According to DD-PBE0 on HSE06 geometries, a Pt interstitial (Pt_i) in gallium(III) arsenide (GaAs) (charge +1, spin 1/2, about C1 symmetry, nucleus: As with 4 Ga at 2.45 to 2.46 Å, 3.77 Å from the atom with the most spin) (remark: the isotropic part lacks core polarization) has a ⁷⁵As isotropic hfcc of 20.4 MHz and an axial hyperfine interaction parameter b for ⁷⁵As (where A∥ = a + 2b) of 6.46 MHz.